alpha-Al2O3 (R-3c), Zr on Al's site next to Zr on Al's site, in its lowest form at each charge by DD-r2SCAN (remark: not checked against measurements) → trace of the relaxation volume tensor for q = -1, E_F at the VBM 26.5 Å³, relaxation volume of the defect with charge -1, electron chemical potential at the CBM 18.5 Å³
β-gallium(III) oxide, phosphorus-on-oxygen substitution, on the O site with 3 Ga neighbours at a mean 1.91 Å, net spin 1 μB at charge 0 and 0 μB at charge -1 by HISS (remark: one charge is never the lowest (negative U); the host also self-traps holes; such barriers missed their lab check, and real ones can be far lower) → Marcus barrier for valence-band hole capture by the -1 charge state 1.07 eV
pristine β-Si3N4(10-10), Cl atom (bonded to Si) of intact adsorbed SiH2Cl2, coverage 0.76 per nm² by r2SCAN ΔSCF on r2SCAN+rVV10 geometries (remark: not checked against measurements; at best metastable, as a reacted form is lower) → ΔBE(Cl 2p3/2) vs. Cl bonded to Si in SiH2Cl2(g) -0.15 eV, initial-state contribution to the Cl 2p3/2 core-level shift relative to Cl bonded to Si in gas-phase SiH2Cl2 0.99 eV, screening contribution to the Cl 2p3/2 binding energy shift with respect to Cl bound to Si in gaseous SiH2Cl2 -1.14 eV
clean monoclinic HfO2(001) surface, surface Hf atom (bonded to 6 O, and to Cl of the adsorbate; 1.2 Å below the adsorbate-free surface's top heavy atom) beside intact adsorbed BCl3, coverage 0.95 per nm² by PBEsol ΔSCF on r2SCAN+rVV10 geometries (remark: its lab check passed, but had no case like this; the surface is metastable, as it has a lower form; its calibration, in a metal, may not carry over; at best metastable, as a reacted form is lower; a bond of the surface opens; less sure for a transition metal in a compound) → Hf 4f7/2 core ionization energy (relative to the vacuum level of the surface with no adsorbate, calibrated using one experimental peak) 22.03 eV
amorphous GeS2 network, one HF molecule, at one cell's bottleneck, centred 2.38 Å from the nearest atom of the undisturbed glass, closest contact H to S 2.01 Å, at the transition state by r2SCAN+rVV10 (remark: a learned potential made the glass) → guest harm. vib. freq. (highest, glass fixed) 3240 cm⁻¹, 2nd highest guest harmonic frequency in the frozen-host approximation 700 cm⁻¹, 3rd highest harmonic vibrational wavenumber of the guest in the rigid glass 550 cm⁻¹, harmonic vibrational frequency of the guest's 4th highest mode with the glass atoms frozen 220 cm⁻¹, harmonic vibrational frequency of the guest's 5th highest mode with the glass atoms frozen 170 cm⁻¹
the reaction SiH3N(CH3)2* → N(CH3)2* + SiH3* on Si-terminated TaSi2(10-12) precovered with 7.9 Cl per nm², 1.53 nm² cell by r2SCAN+rVV10//rev-vdW-DF2 (remark: the same calculation in rev-vdW-DF2 missed its lab check on clean surfaces' barriers; the surface itself rearranges; the layer rearranges into a higher form than its reference, and a lower one may exist; an adsorbed state may be short-lived; it may split as it lands; the layer has a lower arrangement that the search missed; may include a further rebuilding of the surface) → activation energy (E_a) relative to the adsorbed reactant state 0.69 eV
gas-phase proton-transfer reaction Ga(CH3O)F2 + CH3OH → Ga(CH3O)2F + HF by collision-limit rate theory on r2SCAN-D4//ωB97X-D3(BJ) (remark: the same calculation in ωB97M-V missed its lab check on rates; no saddle was found, and the real rate may be far lower) → log10 rate constant (upper bound, cm3 molecule-1 s-1, 100 °C, high-P limit) -14.1, log10 rate constant (upper bound, cm3 molecule-1 s-1, 200 °C, high-P limit) -13.3, log10 rate constant (upper bound, cm3 molecule-1 s-1, 300 °C, high-P limit) -12.9, log10 rate constant (upper bound, cm3 molecule-1 s-1, 400 °C, high-P limit) -12.5
Ag-substituted hexagonal MoSi2(10-11) (one Mo site, 4.6 Å below the Si-terminated surface) by r2SCAN+rVV10 on rescaled rev-vdW-DF2 geometries (remark: the same calculation in rev-vdW-DF2 missed its lab check on pure metals) → substitution energy of Ag for Mo relative to bulk Ag and bulk Mo 3.72 eV
amorphous indium gallium zinc oxide with an atomic ratio of In:Ga:Zn = 2:1:3, O atom (bonded to 4 Zn at 1.95 to 2.04 Å), defect-free, quenched sample 4 by r2SCAN with semicore states (remark: such values missed their lab check; a learned potential made the glass) → ¹⁷O C_Q 2.80 MHz
SiHI2(ads) → SiI2(ads) + H(ads) on HfSi(210) (Si termination, b < c < a setting) by harmonic transition-state theory on r2SCAN+rVV10//rev-vdW-DF2 (remark: the same calculation in rev-vdW-DF2 missed its lab check on barriers) → log10 of the reverse rate constant in s⁻¹ at 300 °C, per site at unit coverages 9.6
solid V(C9H18N)4 (C9H18N has SMILES CC(C)(C)C(=[N-])C(C)(C)C), molecular crystal, space group Pnna, 4 formula units per primitive cell by r2SCAN+rVV10//rev-vdW-DF2 (remark: the same calculation in rev-vdW-DF2 missed its lab check on differences between like compounds) → electronic energy change on sublimation (no vibrational terms) 177.5 kJ mol⁻¹, enthalpy of sublimation at 298 K, estimated as the static sublimation energy minus 2RT 172.5 kJ mol⁻¹
α-quartz SiO2 (P3221), S on O's site next to Sn on Si's site, charge -1, spin 1/2, about C1 symmetry, nucleus: S with 1 Si at 2.04 Å and 1 Sn at 2.49 Å, part of the defect, 2.49 Å from the atom with the most spin by PBEsol on HSE06 geometries → e²Qq/h of ³³S 19.8 MHz, net spin within the atom's Voronoi cell 0.280 electrons
(110)-oriented silicon with hydrogen surface termination outside the reaction site, band of the bend of SiH bonded to three Si (6 modes per cell) beside the reacting site before the step SiHCl3(g) → SiHCl2* + Cl* (at two bonded surface atoms (bare Si and bare Si)), 1.3 nm² cell by r2SCAN+rVV10 (remark: not checked against measurements) → infrared intensity I_⊥ (per cell, field perpendicular to the surface plane) 3.7 km/mol
the reaction Hf(NH2)I3* → Hf(NH)I3* + H* on Hf/N-terminated HfN(100) by optB88-vdW//rev-vdW-DF2 (remark: this method puts whole depositions too far uphill) → energy of reaction with all species adsorbed separately -0.42 eV
the reaction SiH2F* → SiHF* + H* on Pt(111) by harmonic transition-state theory on rev-vdW-DF2 (remark: this method missed its lab check on barriers; the saddle is mainly another motion than the bond's breaking) → log10 k_fwd (s⁻¹) at 200 °C 12.1, log10 k_fwd (s⁻¹) at 300 °C 12.1, log10 k_fwd (s⁻¹) at 400 °C 12.1, log10 of the reverse rate constant in s⁻¹ at 300 °C, per site at unit coverages 2.4
thermal ALD of ScSi on Sc/Si-terminated ScSi(010) (axes c < a < b) from Sc(acac)3, then SiH4, then H2, doses: 10 Pa for 2 s then 100 Pa for 10 s then 100 Pa for 10 s, with 5 s purges, acac: acetylacetonate by a mean-field microkinetic model on rev-vdW-DF2 (worse than guessing on published processes) (remark: this model missed its lab check; the model has no silicide that is richer in Si; the precursor already loosens a ligand as it lands; the model has no sink for the precursor's carbon, so any that stays limits growth; saturation is unsure, as dense layers rebuild the surface; no growth of ScSi, with solid SiC favoured; that may be false, as this functional puts deposition too far uphill) → net GPC (Sc, 100 °C) 0.00 atoms/nm², net GPC (Sc, 200 °C) 0.00 atoms/nm², net GPC (Sc, 300 °C) 0.00 atoms/nm², net GPC (Sc, 400 °C) 0.00 atoms/nm²